Computed values

* amorphous form of InGaZnO4, O atom (bonded to 2 In, 1 Ga and 1 Zn; to 2 In and 1 Ga without the defect; 2.85 Å from the defect) at interstitial H (charge -1; as a hydroxyl; nearest metals In at 2.4 Å, Zn at 2.5 Å, Ga at 2.6 Å, Zn at 2.9 Å and In at 3.0 Å): r²SCAN (remark: such values missed their lab check; a learned potential made the glass; the structure isn't a minimum in HSE06; it may ionize in a larger cell; metals trap two of the electrons, and in HSE06 such forms are almost never as stable as charge +1) nuclear quadrupole coupling constant C_Q of ¹⁷O 3.95 MHz, asymmetry ηQ of the quadrupole coupling tensor 0.23
* gas-phase reaction BiH2Me → BiH2 + Me: ωB97M(2)//PBE0-D3(BJ) (remark: not checked against measurements) bond dissociation enthalpy (BDE) at 298 K 208.4 kJ mol⁻¹
* one Li atom on defect-free freestanding single-layer 1H-MoTe2: RPBE on r2SCAN+rVV10 geometries (remark: not checked against measurements) ΔE‡ for passage through the sheet, relative to the landing site 1.39 eV
* SiO2 (amorphous, 4.1 surface F per nm²), C atom (in C4H12HfO4; bonded to 3 H and O; C-O 1.45 Å) of reacted Hf(OMe)4 (split into C3H9HfO3 (on O) and CH3O (on Si)), 0.69 nm⁻² coverage: HSE06 ΔSCF on r2SCAN+rVV10 geometries (remark: its lab check passed, but had no case like this; one small patch, and a learned potential made the glass; the surface is metastable, as it has a lower form; other products may be lower) C 1s XPS binding energy referred to the vacuum level of the surface before adsorption and calibrated to a single measured peak 292.28 eV
* amorphous Si2N2O network, reaction Si-O + H2 → Si-H + H-O of one molecule with one Si-O bond, for one 1.63 Å Si–O bond selected for low transition-state energy, attacked Si coordinated by 3 O and 1 N, leaving O by 2 Si, Si–O–Si angle 120°: r2SCAN+rVV10 (remark: barely checked against measurements; a learned potential made the glass; probably about 0.2 eV too low, to judge by coupled cluster on molecules; the attacked bond doesn't fully break) ETS (vs. free gas + empty glass) 1.57 eV, ETS − E(lowest state of the molecule beside the bond) 1.69 eV
* single Na atom on freestanding 1H-WSe2 monolayer with one Se vacancy in the top Se layer: RPBE on r2SCAN+rVV10 geometries (remark: not checked against measurements) out-of-plane diffusion barrier across the sheet from the top side, from the landing site 6.32 eV, penetration barrier from below, relative to the landing site 5.71 eV
* electron ionization of gaseous MnO with loss of a neutral oxygen atom to leave Mn⁺ + 2e⁻: r2SCAN-D4//ωB97X-D3(BJ) (remark: not checked against measurements) thermodynamic threshold energy at 0 K 11.78 eV
* 8-cation-layer unsupported (100) slab of anatase TiO2 (space group I41/amd), 2×1 surface unit cell, area 72 Å², HF adsorbed on both sides, 4 on each: r2SCAN+rVV10 (remark: not checked against measurements; sensitive to the arrangement of H) absolute vacuum-level difference between the two surfaces 0.00 eV, ionisation energy minus that of the adsorbate-free film (taken from the bulk valence band edge, mean of both sides) 0.62 eV
* single gas-phase pair of neutral Si and Ge atoms, different orbitals for different spins, lowest state found: scalar-relativistic r2SCAN N↑ − N↓ at 0.5 Å separation 0.00, N↑ − N↓ at 0.6 Å separation 0.00, N↑ − N↓ at 0.7 Å separation 0.00, N↑ − N↓ at 0.8 Å separation 0.00, N↑ − N↓ at 0.9 Å separation 0.00, N↑ − N↓ at 1 Å separation 0.00
* diffusion of the Sc self-interstitial along the Σ5 (210)[001] symmetric tilt grain boundary in L12 Al3Sc: PBEsol (remark: not checked against measurements; the defect's lowest form includes an antisite, and might come apart; a path might leave an antisite behind; may depend on the cell's width) energy barrier to migration along [1-20] 2.45 eV, minimum migration barrier over directions, relative to the bulk value 0.92 eV, migration barrier in the easiest direction minus the bulk's, plus the segregation energy -2.85 eV
* amorphous HfO2 with 6.7 OH per 100 Å² of surface, reaction ZrCl4 → ZrCl3* + Cl*, 1.19 nm² supercell: HSE06-D3(BJ)//r2SCAN+rVV10 (remark: r2SCAN+rVV10 missed its lab check on barriers; one patch of a glass that a learned potential made) transition-state energy relative to the separated reactants -2.00 eV
* gaseous AsH2(OiPr), name: isopropoxyarsine: ωB97X-D3(BJ) central atom–ligand distance d(As–H) 1.532 angstrom, arsenic–oxygen distance 1.778 angstrom, ∠H–As–H 91 degrees, smallest H–As–O bond angle 98 degrees, θ_max(H–As–O) 99 degrees
* Ag in Fm-3m, Fe_Ag at the ISF on the (111) plane: r²SCAN (remark: an electronic state is unsure) magnetic moment of the iron atom on the lattice site closest to the fault 3.16 μB, m_Fe away from the fault (bulk-like site) 3.16 μB
* product complex of the gas-phase silylation Rh(C2H4)2Cp + SiH4 → Rh(C2H4)2(SiH3) + CpH, singlet state: ωB97X-D3(BJ) H-C bond distance (bond that forms during the reaction) 1.10 angstrom, bond order (Mayer) of the H–C bond formed on going from reactants to products 0.94
* Mg substituting for In, with H added, near the a-Al2O3/a-In3GaZn2O8 interface, in the amorphous In3GaZn2O8, 2.4 Å away from interface 1: r²SCAN (remark: one site in one model; not checked against measurements) binding energy versus interstitial H 5.3 Å into amorphous In3GaZn2O8, positive if bound, EF at the center of the a-In3GaZn2O8 band gap 0.37 eV, hydrogen binding energy with respect to interstitial H 5.3 Å into amorphous In3GaZn2O8 (positive = bound), Fermi level at the conduction-band minimum of amorphous In3GaZn2O8 0.37 eV
* one N atom replacing one O atom in amorphous In-Ga-Zn oxide (In:Ga:Zn atomic ratio 4:1:1), parent site O, CN = 4: Ga (1.98 Å), In (2.11, 2.23, 2.43 Å): HSE06 (remark: a learned potential made the glass; not checked against measurements, and a related check on crystals missed; one site in one model) reaction energy ΔE for V_O (charge +2) + ½N2 → filled site (charge -1) with EF at the conduction band minimum (negative if favourable) 1.46 eV
* Si44N62H26 supercell representing amorphous SiN:H with 20 at% H, reaction Si-N + H2O → Si-OH + H-N of one molecule with one Si-N bond, at one 1.79 Å bond picked for a low transition state and for a low product, with the attacked Si bonded to 1 H and 3 N, and the leaving N to 1 H and 2 Si at angles of 109° and 136° to the bond: PBE0-D3(BJ) on r2SCAN+rVV10 geometries (remark: barely checked against measurements; the glass is a bond-switching model; probably about 0.2 eV too low, to judge by coupled cluster on molecules; includes a lasting rearrangement of the glass) ETS (vs. free gas + empty glass) -0.04 eV
* adsorbate-free Si(001)-(2×1) strained biaxially by +3.0% in the surface plane, reaction Al (second layer) + Si (top layer) → Al (top layer) + Si (second layer) (direct exchange between the top two layers; the two bonded atoms swap places directly, with no adatom or vacancy to help), 2.51 nm² surface cell: r2SCAN+rVV10 (remark: a bare dimer is flat rather than buckled in some state; its electronic state is in doubt; on this stretched face a flat dimer may be lower) zero-point correction to the activation barrier (from an intermediate) -0.04 eV
* gaseous MoMe3⁻, quintet, anion of: trimethylmolybdenum: r2SCAN-D4//ωB97X-D3(BJ) (remark: the singlet is spin-contaminated, so the true gap may differ much; a ground state's spin is unsure) ΔE_elec(singlet − quintet) 0.47 eV
* gas-phase bond cleavage in CF2BrI⁻ yielding CFBrI + F⁻: ωB97M-V//ωB97X-D3(BJ) (remark: not checked against measurements) 0 K dissociation energy 3.01 eV
* Si(001) surface covered with Si4O5N2, Si dangling bond (backed by three Si, a model of the Pb1 centre) near the interface, 1.0 Å into the Si from interface 2, total charge 0, reaction: Si-H → bare Si + H in a nearby bond: r²SCAN (remark: one path at one site in one model; the same calculation in HSE06 missed its lab check) activation energy of the forward reaction 2.42 eV
* amorphous In-Ga-Zn oxide (In:Ga:Zn = 4:2:3), In atom (bonded to 5 O; to 6 O without the defect; 2.98 Å from the defect) at interstitial H (charge -1; as a hydroxyl; nearest metals Zn at 2.3 Å, Zn at 2.5 Å, Zn at 2.7 Å, In at 2.7 Å and In at 2.8 Å): r²SCAN (remark: not checked against measurements; a learned potential made the glass; it may ionize in a larger cell; metals trap two of the electrons, and in HSE06 such forms are almost never as stable as charge +1; without the cell's charged background, about 0.2 eV higher per unit of positive charge; with the core hole its sign may differ) initial-state contribution to the In 1s binding energy shift from the average over In atoms in the defect-free film 0.42 eV, ΔEB(In 1s, initial state) with respect to the same site in the defect-free cell 0.04 eV
* (0001) slab of Al0.67Sc0.33N in the wurtzite structure between the SrO faces of shorted SrNbO3(001) electrodes, 8 cation planes thick, ordered alloy with zigzag chains of the rarer cation, cubic perovskite SrNbO3 strained to fit the film, abrupt single-domain model, at the interface that the polarization points toward: r2SCAN+rVV10 (remark: not checked against measurements; an electrode reconstructed) areal number density of film N to electrode Sr contacts 6.0 per nm², min. contact length (film N to electrode Sr) 2.82 angstrom, mean interfacial bond length between film N and electrode Sr 3.02 angstrom, areal number density of film Al to electrode Sr contacts 12.1 per nm², min. contact length (film Al to electrode Sr) 3.07 angstrom, mean interfacial bond length between film Al and electrode Sr 3.32 angstrom
* bixbyite In2O3 in Ia-3, Y on In's site, charge +1, spin 1/2, on the In site with 6 O at a mean 2.19 Å, about C2 symmetry, nucleus: In with 6 O at 2.15 to 2.18 Å, 2.15 Å from the atom with the most spin: PBEsol on HSE06 geometries (remark: the isotropic part lacks core polarization) indium-115 isotropic HFC constant -135 MHz, axial component of the ¹¹⁵In hyperfine tensor, (A∥ − a_iso)/2 -2.43 MHz
* 3C-SiC in F-43m, Cd_C, N_defect = 1e20 cm^-3, charge state +4, free-carrier scattering omitted: r2SCAN + T-matrix and Boltzmann transport (remark: this method missed its lab check on dopants that give free carriers; the defect's scattering is probably a little low) reduction in lattice thermal conductivity at 300 K 68 %, increase in inverse thermal conductivity at 300 K 4.3 m K/kW
* amorphous In-Ga-Zn oxide (In:Ga:Zn = 5:1:3), In atom (neighbours O at 2.09, 2.10, 2.15, 2.15 and 2.27 Å; nearest metal Zn at 3.09 Å; 5.23 Å from the defect) at an O vacancy (charge +1; the missing O was bonded to 3 In and 1 Zn; nearest metals Zn at 1.8 Å, In at 2.2 Å, In at 2.3 Å, In at 2.5 Å and In at 3.6 Å): r²SCAN (remark: not checked against measurements; a learned potential made the glass; it may ionize in a larger cell; this method's Ga and In couplings were 30 to 70% too small in two measured radicals; the isotropic part lacks core polarization; this form is never the stable one in HSE06) ¹¹⁵In isotropic hyperfine coupling constant 90.1 MHz, ¹¹⁵In A-tensor principal value (smallest by absolute value) 88.9 MHz, intermediate-magnitude principal value of the ¹¹⁵In hyperfine tensor 89.3 MHz, principal value of A(¹¹⁵In) with the largest magnitude 92.1 MHz
* otherwise bare Si(001)-(2×1) with one P atom immediately beneath the site, reaction GeH3* → GeH2* + H* (decomposition of an adsorbed fragment; the group's H moves to a surface Si atom that is three or more bonds from its site, and its Ge atom bonds to a surface Si atom that is two bonds from its site) at the two atoms of one dimer (Si-GeH3 and Si-H), 2.36 nm² surface cell: RPBE//r2SCAN+rVV10 (remark: not checked against measurements; a bare dimer is flat rather than buckled in some state) reaction energy, E(products) − E(reactants) -0.79 eV, ΔEr (product at best site found) -1.11 eV
* an isolated pair of neutral Pd atoms, lowest electronic state found, head-on collision, by centre-of-mass energy: scalar-relativistic LDA (remark: not checked against measurements) turning-point distance for a collision energy of 1 eV 1.880 angstrom, turning-point distance for a collision energy of 3 eV 1.791 angstrom, turning-point distance for a collision energy of 10 eV 1.622 angstrom, turning-point distance for a collision energy of 30 eV 1.419 angstrom, turning-point distance for a collision energy of 100 eV 1.164 angstrom, turning-point distance for a collision energy of 300 eV 0.924 angstrom
* short-circuited SrRuO3/PbTiO3/SrRuO3 (001) capacitor with a tetragonal P4mm film and SrO-terminated electrodes, 17 cation planes thick, ending in TiO2, cubic perovskite SrRuO3 strained to fit the film, abrupt single-domain model, with Sn in place of all the outermost cations at its top interface, polarized away from the top interface: PBEsol on r2SCAN+rVV10 geometries (remark: not checked against measurements; sensitive to spin; carriers spilled into the film in r2SCAN+rVV10, so barriers and fields reflect a pinned band edge, not the interface) electric field across the film thickness (negative when opposing the polarisation) -3.8 MV/cm
* amorphous In-Ga-Zn oxide (In:Ga:Zn = 2:1:1), O atom (bonded to 3 In; to 3 In and 1 Ga without the defect; 1.45 Å from the defect) at interstitial H (charge -1; as a hydroxyl; nearest metals Ga at 2.4 Å, In at 2.7 Å, In at 2.7 Å, In at 2.8 Å and In at 2.8 Å): r²SCAN (remark: such values missed their lab check; a learned potential made the glass; metals trap two of the electrons, and in HSE06 such forms are almost never as stable as charge +1) nuclear quadrupole coupling constant C_Q of ¹⁷O 3.47 MHz, asymmetry ηQ of the quadrupole coupling tensor 0.55
* Si in Fd-3m, cleavage along a (111) plane doped with Zn at Si sites, 1.95 Zn atoms/nm² (1 per 4 primitive surface cells), charge-neutral supercell, cleaved between atomic layers 2.36 Å apart: r²SCAN maximum local magnetic moment at a rigid opening of 1.4 Å 0.16 μB, maximum local magnetic moment at a rigid opening of 2.2 Å 0.24 μB, maximum local magnetic moment at large rigid separation 0.26 μB
* gas-phase reaction Al(CH3CH(CH2)CH3)2(MeCp) → AlH(CH3CH(CH2)CH3)(MeCp) + CH3C(CH2)CH3: ωB97M-V//PBE0-D3(BJ) (remark: this method missed its lab check) molar enthalpy of reaction at 298 K 102.7 kJ mol⁻¹